Computed values

Calculations on Pt7MnGe2 in I4/mmm with DFT-r2SCAN yield a net magnetic moment μ of 0.00 Bohr magnetons per atom.

With DFT-r2SCAN, we obtain for Sc6O5 in C2/m a net magnetic moment μ of 0.00 Bohr magnetons per atom.

With r2SCAN+rVV10, we obtain for CaSb4Te7 in P-3m1 a net magnetic moment μ of 0.00 Bohr magnetons per atom.

With r2SCAN+rVV10, we obtain for γ-In2Se3 in P61 a net magnetic moment μ of 0.00 Bohr magnetons per atom.

Calculations on CoAs in P6_3/mmc with r2SCAN+rVV10 (remark: the magnetic order is undecided) yield a net magnetic moment μ of 0.00 Bohr magnetons per atom.

With DFT-r2SCAN, we obtain for eta-Co2Mo4C a net magnetic moment μ of 0.27 Bohr magnetons per atom.

With DFT-r2SCAN, we obtain for Ir5FeSc2B2 in P4/mbm a net magnetic moment μ of 0.46 Bohr magnetons per atom.

With DFT-r2SCAN, we obtain for ZnZr in Pm-3m a net magnetic moment μ of 0.00 Bohr magnetons per atom.

Calculations on Li2NiC2O6 in P2_1/c with DFT-r2SCAN (remark: the magnetic order is undecided) yield a net magnetic moment μ of 0.18 Bohr magnetons per atom.

Calculations on Au2Sr in Imma with DFT-r2SCAN yield a net magnetic moment μ of 0.00 Bohr magnetons per atom.

Calculations on YSb3Te6 in P2_1/m with DFT-r2SCAN yield a net magnetic moment μ of 0.00 Bohr magnetons per atom.

With DFT-HSE06, we obtain for Al3CoO6 in R3 a net magnetic moment μ of 0.00 Bohr magnetons per atom.